DFT results

Within rev-vdW-DF2, O2* → 2 O* on CH2CHCH2-precovered Rh(111) (3.0 CH2CHCH2/nm²) (slab cell with a surface area of 1.01 nm²) (remark: not checked against measurements) is found to have a reaction energy with each species adsorbed separately of -2.57 eV.